Calculated properties

- 3C-SiC (#216), complex of Al on the Si site and Al on the Si site, 3C polytype, charge -1, spin 1/2, about C2v symmetry, nucleus: Si with 4 C at 1.83 to 1.89 Å, 1.83 Å from the atom with the most spin, mean of 2 alike: PBEsol on HSE06 geometries (remark: the isotropic part lacks core polarization) Si-29 contact hyperfine constant 12.3 MHz, anisotropic part b of the silicon-29 hyperfine interaction (where A∥ = a + 2b) 0.04 MHz
- diamond cubic Si (Fd-3m), Pt on Si's site next to Se on Si's site, charge 0, spin 1, about C3v symmetry, nucleus: Si with 3 Si at 2.34 to 2.36 Å and 1 Se at 2.42 Å, 3.92 Å from the atom with the most spin, mean of 3 alike: PBEsol on HSE06 geometries (remark: the ground state is unsure; a mean over unlike nuclei or directions; not a gapped ground state in this method; sensitive to the k-mesh; rough, as it's sensitive to the k-mesh; the isotropic part lacks core polarization) Si-29 contact hyperfine constant -7.56 MHz, anisotropic part b of the silicon-29 hyperfine interaction (where A∥ = a + 2b) -4.01 MHz